{"formula": "delafossite AgInO2(11-20) surface", "case": "9.9 Å film", "xc": "optB88-vdW", "remark": "doubtful: it includes the strain energy of another functional's geometry", "surface energy [J/m2]": 1.12}
{"formula": "wurtzite InN", "sg": "P63mc", "case": "(11-20) surface, 7.1 Å film", "xc": "SevenNet-l3i5 (machine-learned potential)", "surface energy [J/m2]": 1.21}
{"formula": "TiCrAlC(10-10) surface", "sg": "P-3m1", "case": "12.8 Å film", "xc": "r2SCAN", "remark": "doubtful: it includes the strain energy of another functional's geometry", "surface energy [J/m2]": 2.93}
{"formula": "HgZnSSe(11-20) surface", "sg": "P3m1", "case": "4.1 Å film", "xc": "PBEsol", "surface energy [J/m2]": 0.23}
{"formula": "rock-salt YO(001) surface", "case": "7.2 Å film", "xc": "SevenNet-0 (machine-learned potential)", "surface energy [J/m2]": 0.70}
{"formula": "NaLaO2(11-20) surface", "sg": "R-3m", "case": "5.4 Å film", "xc": "SCAN", "remark": "doubtful: it includes the strain energy of another functional's geometry", "surface energy [J/m2]": 1.28}
{"formula": "Ta2NbAl9(100) surface", "sg": "C2/m", "case": "20.4 Å film", "xc": "PBE", "remark": "doubtful: it includes the strain energy of another functional's geometry", "surface energy [J/m2]": 1.72}
{"formula": "SnS2(001) surface", "sg": "Fd-3m", "case": "5.3 Å film", "xc": "BLYP+D3(BJ)", "remark": "doubtful: it includes the strain energy of another functional's geometry", "surface energy [J/m2]": 0.59}
{"formula": "Ti2GeSi3(100) surface", "sg": "C2", "case": "6.3 Å film", "xc": "RPBE", "remark": "doubtful: it includes the strain energy of another functional's geometry", "surface energy [J/m2]": 1.63}
{"formula": "W2MoGeSi5(010) surface", "sg": "Fmm2", "case": "13.6 Å film", "xc": "PET-MAD-S 1.6 (machine-learned potential)", "surface energy [J/m2]": 2.30}
{"formula": "aragonite-type PbCO3(010) surface", "case": "10.3 Å film", "xc": "PBEsol", "surface energy [J/m2]": 0.37}
{"formula": "Al5PAs4(100) surface", "sg": "I-4m2", "case": "8.0 Å film", "xc": "MS2", "remark": "doubtful: it includes the strain energy of another functional's geometry", "surface energy [J/m2]": 0.92}
{"formula": "VFeSb", "sg": "F-43m", "case": "(110) surface, 10.2 Å film", "xc": "MACE-MPA-0 (machine-learned potential)", "surface energy [J/m2]": 1.27}
{"formula": "ScAlO3(11-20) surface", "sg": "R3c", "case": "10.1 Å film", "xc": "r2SCAN", "surface energy [J/m2]": 1.71}
{"formula": "L10 NiPt", "sg": "P4/mmm", "case": "(101) surface, 17.4 Å film", "xc": "PBE", "surface energy [J/m2]": 1.68}
{"formula": "TiAsTe", "sg": "Immm", "case": "(100) surface, 7.1 Å film", "xc": "LDA", "remark": "doubtful: it includes the strain energy of another functional's geometry", "surface energy [J/m2]": 1.31}
{"formula": "HfPtGe2(100) surface", "sg": "Pmn21", "case": "7.7 Å film", "xc": "MACE-MPA-0 (machine-learned potential)", "surface energy [J/m2]": 1.27}
{"formula": "GeSiO4(100) surface", "sg": "Cmmm", "case": "9.2 Å film", "xc": "MACE-MPA-0 (machine-learned potential)", "surface energy [J/m2]": 1.20}
{"formula": "In2SbBi(11-20) surface", "sg": "R3m", "case": "9.5 Å film", "xc": "PBE+rVV10L", "remark": "doubtful: it includes the strain energy of another functional's geometry", "surface energy [J/m2]": 0.39}
{"formula": "IrPt4(001) surface", "sg": "I4/m", "case": "5.9 Å film", "xc": "SevenNet-0 (machine-learned potential)", "surface energy [J/m2]": 2.16}
{"formula": "NiCu2(010) surface", "sg": "Immm", "case": "7.0 Å film", "xc": "r2SCAN", "surface energy [J/m2]": 2.06}
{"formula": "FeNi2(110) surface", "sg": "I4/mmm", "case": "5.3 Å film", "xc": "SevenNet-l3i5 (machine-learned potential)", "surface energy [J/m2]": 2.07}
{"formula": "TaW(100) surface", "sg": "Cmmm", "case": "14.4 Å film", "xc": "PBEsol", "surface energy [J/m2]": 3.76}
{"formula": "Mg2SSe(11-20) surface", "sg": "P3m1", "case": "8.3 Å film", "xc": "PBE", "surface energy [J/m2]": 0.45}
{"formula": "C54 TiSi2", "sg": "Fddd", "case": "(010) surface, 12.3 Å film", "xc": "PBE", "remark": "doubtful: it includes the strain energy of another functional's geometry", "surface energy [J/m2]": 1.91}
{"formula": "GaAl5As6", "sg": "C2/m", "case": "(100) surface, 6.7 Å film", "xc": "PBE", "surface energy [J/m2]": 0.54}
{"formula": "wurtzite GaN(10-10) surface", "case": "11.0 Å film", "xc": "optB86b-vdW", "remark": "doubtful: it includes the strain energy of another functional's geometry", "surface energy [J/m2]": 1.94}
{"formula": "Co3Ge2", "sg": "P-6m2", "case": "(11-20) surface, 7.8 Å film", "xc": "MACE-MPA-0 (machine-learned potential)", "surface energy [J/m2]": 1.45}
{"formula": "CoNiGeSi(110) surface", "sg": "Pmm2", "case": "8.9 Å film", "xc": "PET-OMat-S (machine-learned potential)", "remark": "doubtful", "surface energy [J/m2]": 0.94}
{"formula": "cubic NbC(001) surface", "case": "11.2 Å film", "xc": "PBE", "surface energy [J/m2]": 1.42, "experiment": "NbC (Fm-3m): mean surface energy 2.35 J/m²"}
{"formula": "rhombohedral LaOF(11-20) surface", "case": "4.0 Å film", "xc": "PBEsol", "surface energy [J/m2]": 0.77}
{"formula": "hexagonal close-packed Sr(10-10) surface", "case": "7.2 Å film", "xc": "r2SCAN", "surface energy [J/m2]": 0.38}